DFT results

orthorhombic Hf3B4 (Immm, No. 71)
functional: HSE06
calculated band-gap energy: 0.0 eV

tetragonal Sc3Pd2Mg (P4/mmm, No. 123)
functional: PET-OMat-S (machine-learned potential)
bulk modulus: 75 GPa

tetragonal Al2Te3 (aluminium telluride) (I41md, No. 109)
functional: HSE06
calculated band-gap energy: 2.3 eV
lab value: Al2Te3 (phase not stated): band gap 2.5 eV

Ti3Ru4Cu (Pmmm)
functional: PBEsol
mean atomic volume: 14 Å³ per atom

monoclinic SrMoF6 (C2/m, No. 12), +1.5% biaxial strain in the (100) plane
functional: r2SCAN
remark: doubtful: it relaxed to a cell whose proportions differ from the given one's by over 8%
mean atomic volume: 14 Å³ per atom

monoclinic Sr2H4SeS3 (Cm, No. 8)
functional: evGW0@PBEsol
calculated minimum direct band gap: 5.462 eV

cubic Y3BiO (Pm-3m, No. 221)
functional: AM05
DOS near E_F (about ±0.4 eV): 0.965 states/eV per atom

tetragonal TaAl2Cu (P4/mmm, No. 123)
functional: SCAN
ΔH_f: -0.3 eV per atom